Calculations on the insertion Ti(CH3)Cl3(g) + SiH2(g) → Ti(SiH2Cl)(CH3)Cl2(g) with transition-state theory with Eckart tunneling on PW6B95-D3(BJ)//ωB97X-D3(BJ) (remark: the same calculation in ωB97M-V missed its lab check on rates; in ωB97M-V at 300 °C it's limited by collisions, so only an upper bound; overstated, as the saddle lies below the reactants; may be far slower at low pressure) yield a log₁₀ of the second-order rate constant (cm³ molecule⁻¹ s⁻¹) in the infinite-pressure limit at 100 °C of -9.4, a log₁₀ of the second-order rate constant (cm³ molecule⁻¹ s⁻¹) in the infinite-pressure limit at 200 °C of -9.3, a log₁₀ of the second-order rate constant (cm³ molecule⁻¹ s⁻¹) in the infinite-pressure limit at 300 °C of -9.3 and a log₁₀ of the second-order rate constant (cm³ molecule⁻¹ s⁻¹) in the infinite-pressure limit at 400 °C of -9.2.

Calculations on oxygen vacancy (V_O) close to the interface between amorphous HfO2 and amorphous InGaZnO4 (site in the amorphous HfO2 film, 3.3 Å off interface 2, CN = 4 (Hf)) with DFT (r2SCAN) (remark: one site in one model; shallow levels aren't counted; a lower structure may be missing) yield a charge state stable throughout the band gap of amorphous InGaZnO4 of 2 e.

Calculations on the formation of Al(CH3CH(CH2)CH3)2* and (Cp)* from Al(CH3CH(CH2)CH3)2(Cp)* on IrAl(110) terminated by both Al and Ir atoms with RPBE//rev-vdW-DF2 (remark: this method puts whole depositions too far uphill) yield a reaction energy at infinite separation of the adsorbed species of -0.10 eV.

With DFT (r2SCAN), we obtain for a substitutional Hf dopant in diamond cubic silicon (most stable geometry for each charge state) an Ω_rel at q = 0 of 14.7 Å^3, a strain derivative of the formation energy in charge state 0 under tensile biaxial strain in the (001) plane of -112 meV/% and a strain derivative of the defect formation energy under uniaxial tension along [110], charge state 0 of -53 meV/%.